FeMnSe3 (space group P21/m) was studied in mBEEF (remark: doubtful: it includes the strain energy of another functional's geometry), where its formation enthalpy equals -0.31 eV per atom. Nb2Ga3Si (space group Fddd) was studied in SevenNet-0 (machine-learned potential), where its Voigt–Reuss–Hill shear modulus equals 58.66 GPa, its Young's modulus (Voigt–Reuss–Hill average) equals 158.1 GPa, its Voigt-Reuss-Hill Poisson ratio ν_VRH equals 0.348, its longitudinal sound velocity vl (polycrystalline) equals 5.882 km/s, its polycrystalline transverse sound velocity equals 2.842 km/s and its elastic Debye temperature θD equals 376.5 K. C2N4O4Te3 (space group C2/c) (+2.4% axial strain along [010] at fixed cross-section) was studied in LDA, where its computed energy gap equals 0.80 eV. MgC2 (space group P42/mnm) (+1.5% (110) biaxial strain) was studied in mTASK, where its computed lowest direct bandgap equals 4.015 eV. MnPd2Al4 (space group R-3m) was studied in r²SCAN (remark: doubtful), where its atomic orbital magnetic moment (most magnetic element) equals 0.011 μ_B. Within BEEF-vdW, CoPSe4 (space group C2/m) (remark: doubtful: the gap is so narrow that the bands may be inverted) is found to have an average electron effective mass of 2.62 m_e. WP2 (space group C2/m) (shear strain of +3.38% between the [010] and [100] directions) was studied in HSE06, where its DOS near EF (about ±0.2 eV) equals 0.178 states/eV per atom. Within PBEsol, G-phase MnAl12 (P = 10 GPa) is found to have a volume of 14.4 Å^3/atom.